Computed values

* KNaSbNbO₆ [F-43m]: DFT (LDA) (remark: doubtful: the cell and its end members may not have kept one structure) energy of mixing from K2SbNbO6 and Na2SbNbO6 in the Fm-3m structure 1.727 meV/atom
* In6Se5S [Cm]: PET-OMat-S+D3(BJ) (machine-learned potential) formation energy -0.51 eV/atom
* In₃PAsSb [P3m1], (11-20) surface plane, 6.5 Å film: DFT (PBE) electron affinity 4.34 eV
* LuYO2F2 [R3m], Se substituting for F (next to 3 F, 1 Lu, 3 O and 3 Y), 1 in 8: DFT (PBEsol) lattice constant a 3.674 Å, lattice constant c 23.78 Å, mean distance from the doped site to its 10 nearest neighbours 3.120 Å, change in volume per atom 22.76 %
* ZnScInO₄ [R3m], (11-20) surface plane, 3.4 Å film: DFT (PBEsol) mean distance to the nearest neighbour 1.956 Å, distance between the film's outermost nuclei 2.558 Å, shortest distance between two atoms 1.890 Å
* WTaS₄, chlorine-on-sulfur substitution (next to 1 Ta and 2 W) in a sheet, 6.25% Cl: revPBE (remark: doubtful) work function 5.65 eV
* ordered Ga₀.₅Al₀.₅As [Pmn2₁]: DFT (PBE) volume 23.6 Å³/atom
* ordered Ge₀.₂₅Si₀.₇₅ [R3m], neutral vacant silicon site (next to 3 Ge and 1 Si), under +1% of biaxial strain in the (0001) plane ({111} on the underlying cubic axes), 52-atom cell: DFT (PBE) (remark: doubtful) net spin moment of the cell 0.000 μB